Calculated properties

Compound & Space group & Method & Net moment [μB/atom] \\
\hline
Fe$_{2}$P$_{2}$O$_{7}$Cl$_{2}$ & P$\bar{3}$, No. 147 & DFT (r2SCAN) & 0.0 \\
FeBe$_{3}$ intermetallic & Pm$\bar{3}$m, No. 221 & DFT (r2SCAN) & 0.4 \\
copper tungsten oxide Cu$_{4}$WO$_{5}$ & I4, No. 79 & DFT (r2SCAN) & 0.0 \\
Co$_{6}$PdPt intermetallic & P$\bar{6}$m2, No. 187 & DFT (r2SCAN) & 1.5 \\